Simulation summary

We ran r2SCAN with semicore states on an O atom (bonded to 2 In, 1 Ga and 1 Zn at 1.88 to 2.22 Å) in amorphous phase of In-Ga-Zn-O with 10:1:1 cation stoichiometry (quenched structure 4, no defects) (remark: such values missed their lab check; a learned potential made the glass) and found that its C_Q(¹⁷O) is -2.65 MHz. We ran DFT-r2SCAN on an O atom (bonded to 1 In and 2 Ga; 3.92 Å from the defect) at interstitial H (charge -1; as a hydroxyl; nearest metals Ga at 2.3 Å, In at 2.5 Å, In at 2.8 Å, In at 3.1 Å and In at 3.4 Å) in amorphous In-Ga-O with In:Ga = 1:1 (remark: such values missed their lab check; a learned potential made the glass; metals trap two of the electrons, and in HSE06 such forms are almost never as stable as charge +1; includes a lasting rearrangement of the glass) and found that its C_Q(¹⁷O) is 6.42 MHz and its electric-field-gradient (EFG) asymmetry η is 0.25. We ran HSE06 on r2SCAN geometries on an O atom (bonded to 2 Ga and 1 Zn; 3.57 Å from the defect) at interstitial H (charge +1; as a hydroxyl; nearest metals Zn at 2.4 Å, Zn at 2.5 Å, In at 2.6 Å, Ga at 2.9 Å and In at 3.0 Å) in amorphous InGaZnO4 (cooled at 3 K/ps) (remark: such values missed their lab check; a learned potential made the glass; includes a lasting rearrangement of the glass) and found that its C_Q(¹⁷O) is 4.44 MHz. When an O atom (bonded to 3 In at 2.05 to 2.21 Å) in amorphous phase of In-Ga-Zn-O with 2:3:1 cation stoichiometry (quenched structure 1, no defects) is calculated with r2SCAN with semicore states (remark: such values missed their lab check; a learned potential made the glass), the C_Q(¹⁷O) is 5.44 MHz. When an O atom (bonded to 1 In, 1 Ga and 1 Zn; 3.02 Å from the defect) at interstitial H (charge -1; as H on metal; nearest metals Zn at 1.7 Å, Zn at 1.8 Å, Ga at 2.2 Å, Zn at 2.9 Å and Zn at 3.1 Å) in amorphous phase of In-Ga-Zn-O with 1:1:2 cation stoichiometry is calculated with DFT-r2SCAN (remark: such values missed their lab check; a learned potential made the glass; usually not the lowest form at this charge; includes a lasting rearrangement of the glass), the C_Q(¹⁷O) is 5.27 MHz and the electric-field-gradient (EFG) asymmetry η is 0.21. When an O atom (bonded to 1 In and 3 Zn; 3.76 Å from the defect) at interstitial H (charge +1; as a hydroxyl; nearest metals Zn at 2.5 Å, Zn at 2.5 Å, Zn at 2.5 Å, Zn at 2.6 Å and Zn at 2.7 Å) in amorphous In-Zn-O with In:Zn = 1:5 is calculated with DFT-r2SCAN (remark: such values missed their lab check; a learned potential made the glass), the C_Q(¹⁷O) is 2.14 MHz and the electric-field-gradient (EFG) asymmetry η is 0.61. When an O atom (bonded to 2 In and 1 Ga; to 2 In, 1 Ga and 1 Zn without the defect; 2.85 Å from the defect) at interstitial H (charge +1; as a hydroxyl; nearest metals Zn at 2.4 Å, Zn at 2.5 Å, Ga at 2.6 Å, Zn at 2.7 Å and In at 2.7 Å) in amorphous phase of In-Ga-Zn-O with 1:3:2 cation stoichiometry is calculated with LAK on r2SCAN geometries (remark: such values missed their lab check; a learned potential made the glass), the C_Q(¹⁷O) is 3.55 MHz. We ran LAK on r2SCAN geometries on an O atom (bonded to 4 In; 3.17 Å from the defect) at an O vacancy holding one H (charge +1; as H on metal; the missing O was bonded to 3 In; nearest metals In at 2.0 Å, In at 2.2 Å, In at 2.5 Å, In at 3.2 Å and In at 3.7 Å) in In2O3 in the amorphous state (remark: such values missed their lab check; a learned potential made the glass) and found that its C_Q(¹⁷O) is -3.24 MHz. We ran LAK on r2SCAN geometries on an O atom (bonded to 3 In and 1 Zn; 3.77 Å from the defect) at an O vacancy (charge +2; the missing O was bonded to 4 In; nearest metals In at 2.0 Å, In at 2.3 Å, In at 2.4 Å, In at 2.4 Å and Ga at 3.3 Å) in amorphous In-Ga-Zn oxide (In:Ga:Zn = 3:1:2) (remark: such values missed their lab check; a learned potential made the glass; includes a lasting rearrangement of the glass) and found that its C_Q(¹⁷O) is -2.09 MHz. We ran HSE06 on r2SCAN geometries on an O atom (bonded to 3 In and 1 Ga; to 2 In and 1 Ga without the defect; 3.79 Å from the defect) at interstitial H (charge -1; as a hydroxyl; nearest metals In at 2.2 Å, Zn at 2.4 Å, Zn at 2.5 Å, In at 2.5 Å and In at 2.9 Å) in amorphous phase of In-Ga-Zn-O with 5:1:6 cation stoichiometry (remark: such values missed their lab check; a learned potential made the glass; metals trap two of the electrons, and in HSE06 such forms are almost never as stable as charge +1; includes a lasting rearrangement of the glass) and found that its C_Q(¹⁷O) is -3.65 MHz. When an O atom (bonded to 2 In and 2 Zn; 3.75 Å from the defect) at interstitial H (charge -1; as a hydroxyl; nearest metals Ga at 2.4 Å, Zn at 2.5 Å, Ga at 2.8 Å, Ga at 2.9 Å and In at 3.0 Å) in amorphous phase of In-Ga-Zn-O with 4:2:3 cation stoichiometry is calculated with HSE06 on r2SCAN geometries (remark: such values missed their lab check; a learned potential made the glass; it may ionize in a larger cell; metals trap two of the electrons, and in HSE06 such forms are almost never as stable as charge +1; includes a lasting rearrangement of the glass), the C_Q(¹⁷O) is 2.39 MHz. When an O atom (bonded to 4 Zn; 3.82 Å from the defect) at interstitial H (charge +1; as a hydroxyl; nearest metals Zn at 2.2 Å, Zn at 2.3 Å, In at 2.4 Å, Zn at 2.8 Å and In at 2.9 Å) in amorphous In-Zn oxide (In:Zn = 1:1) is calculated with HSE06 on r2SCAN geometries (remark: such values missed their lab check; a learned potential made the glass), the C_Q(¹⁷O) is 2.79 MHz.